With r²SCAN+U, we obtain for InV5O12 (C2/c) an incompressibility of 96 GPa. Calculations on LiCoTaS3 (P3m1) with r²SCAN+rVV10 yield a formation energy per atom of -1.09 eV atom⁻¹. Calculations on NbAsS5 (C2/c) with r²SCAN+rVV10 yield a net magnetization of 0.00 μB per atom. With hybrid DFT (HSE06), we obtain for Mg3Te2S (P4_2/mmc) a calculated direct gap E_g^dir of 2.66 eV and a calculated fundamental gap including spin–orbit effects of 2.59 eV. With DFT (r2SCAN), we obtain for Ca2Cu2Si (C2/c) an incompressibility of 61 GPa. Calculations on CuPI5 (P1) with r²SCAN+rVV10 yield a density ρ of 4.90 g/cm^3, an energy above the convex hull of competing phases of 57 meV atom⁻¹, an atomization energy per atom of 2.19 eV atom⁻¹ and a density of states at the Fermi level of 0.51 per eV per atom. Calculations on the (11-20) surface of AlSi3C3N (P3m1) with DFT (r2SCAN) yield an ionization potential of 5.16 eV. With r²SCAN+rVV10, we obtain for Zn2InO4 (P-1) a volume of 12.7 Å3/atom. Calculations on AgAu5Se3 (P21/m) with r²SCAN+rVV10 yield a volume of 21.3 Å3/atom. With r²SCAN+U, we obtain for PrEuTiO4 (P-1) a density ρ of 6.94 g/cm^3 and an energy above the convex hull of competing phases of 21 meV atom⁻¹. Calculations on SrRu2O4 (P2_1/m) with DFT (r2SCAN) yield a formation energy per atom of -1.59 eV atom⁻¹. With DFT (r2SCAN), we obtain for U2Co2Al (Immm) an incompressibility of 116 GPa.